DFT results

trigonal Si5C (P3m1), P_{C} defect, sublattice concentration 1/4
functional: vdW-DF
density of states within about 0.4 eV of the Fermi level: 0.094 states/eV per atom